formula	space group	system	functional	average isomer shift relative to CaSnO3 or SnO2 [mm/s]
Sn2MnSc2	C2/m, no. 12	119Sn Mössbauer spectroscopy	r²SCAN	1.79
Sn2AgCaTe4	P2/m, no. 10	119Sn Mössbauer spectroscopy	r2SCAN+rVV10	3.29
Sn4Ca3	Immm, no. 71	119Sn Mössbauer spectroscopy	r²SCAN	2.09
Sn3PdSr	I4mm, no. 107	119Sn Mössbauer spectroscopy	r²SCAN	2.20
Sn2CeLaNa2	P-6m2, no. 187	119Sn Mössbauer spectroscopy	r²SCAN	1.93
Sn4Co2Y3	C2/m, no. 12	119Sn Mössbauer spectroscopy	r²SCAN	1.82
Sn2PtPd3Gd2	P3m1, no. 156	119Sn Mössbauer spectroscopy	r²SCAN	1.63
Sn11La5	Immm, no. 71	119Sn Mössbauer spectroscopy	r²SCAN	2.27